Calculated properties

crystal  symmetry  system  method  remark  result  measured
Cs4Li3MgSbTe3  C2/m  (001) surface  band alignment in G0W0 (on r2SCAN's bands)  -  G₀W₀ ionisation potential (IP) 2.95 eV; G0W0 electron affinity of the most stable surface 0.01 eV  -
CdF₂ (110) surface  P4₂/mnm  -  band alignment in G0W0 (on r2SCAN's bands)  -  G₀W₀ ionisation potential (IP) 10.92 eV; G0W0 electron affinity of the most stable surface 4.40 eV  CdF2 (Fm-3m): ionisation energy 11.7 eV (photoemission threshold, Ar-sputtered and annealed surface, UPS); CdF2 (fluorite, Fm-3m): electron affinity 4 eV (single crystal, photoemission yield)
KYO2  R-3m  (0001) surface  band alignment in G0W0 (on r2SCAN's bands)  -  G₀W₀ ionisation potential (IP) 2.99 eV; G0W0 electron affinity -3.56 eV  -
FrLi2Al6Sb3Te6  P-4m2  (001) surface  band alignment in G0W0 (on r2SCAN's bands)  -  G₀W₀ ionisation potential (IP) 2.65 eV; G0W0 electron affinity of the most stable surface 0.33 eV  -
PbCdTeO₆ (0001) surface  P312  -  band alignment in G0W0 (on r2SCAN's bands)  -  G₀W₀ ionisation potential (IP) 8.92 eV; G0W0 electron affinity of the most stable surface 6.48 eV  -
KGaTe₂ (001) surface  C2/c  against: water  band alignment in G0W0 (on r2SCAN's bands)  -  G₀W₀ ionisation potential (IP) 5.75 eV; G0W0 electron affinity 3.07 eV; G0W0 driving force for photocatalytic hydrogen evolution at pH 7 0.95 eV; E(O2/H2O) − E_VBM (G0W0, pH 7) 0.50 eV; min(HER margin, OER margin) at pH = 7 (G0W0, lowest-energy facet) 0.50 eV  -
RbBa₂PBr₂ (10-10) surface  P6₃/mmc  -  G0W0@r2SCAN, with the vacuum from r2SCAN  -  G₀W₀ ionisation potential (IP) 3.27 eV; G0W0 electron affinity 0.64 eV  -
PbTiO4  P2/c  (010) surface  band alignment in G0W0 (on r2SCAN's bands)  about 0.4 eV more on a face of like energy  G₀W₀ ionisation potential (IP) 7.89 eV; G0W0 electron affinity of the most stable surface 4.92 eV  -
ScSbO₄ (11-1) surface  P2/c  -  band alignment in G0W0 (on r2SCAN's bands)  -  G₀W₀ ionisation potential (IP) 9.14 eV; G0W0 electron affinity of the most stable surface 3.81 eV  -
Mg₅Zn₇O₁₂ (001) surface  Pm  -  band alignment in G0W0 (on r2SCAN's bands)  about 0.5 eV less on a face of like energy  G₀W₀ ionisation potential (IP) 8.17 eV; G0W0 electron affinity of the most stable surface 3.75 eV  -
NaLuTe₂ (10-14) surface  R-3m  -  band alignment in G0W0 (on r2SCAN's bands)  about 1.9 eV less on a face of like energy  G₀W₀ ionisation potential (IP) 5.81 eV; G0W0 electron affinity of the most stable surface 3.33 eV  -
Ca₄Al₆O₁₃ (110) surface  I-43m  -  band alignment in G0W0 (on r2SCAN's bands)  a learned potential puts a cut that couldn't be used 1.15 J/m² lower  G₀W₀ ionisation potential (IP) 8.67 eV  -